Al2LuLaO6 in R32 by PBE => mean electron mass 1.67 electron masses
ZrMoO5 in I4mm by r2SCAN (remark: doubtful) => mean electron mass 0.47 electron masses